## the gas-phase protolysis RhCl3 + PH3 → Rh(PH2)Cl2 + HCl
ωB97X-D3(BJ) results
Rh-P bond length in the first product (bond formed by the reaction): 2.12 Å
Mayer bond order of the new Rh-P bond in the first product: 1.39
Hirshfeld charge of Rh in the first product: 0.34 e
d(H–Cl) of the new bond in the second product: 1.28 Å
H-Cl Mayer BO (bond formed, product 2): 0.99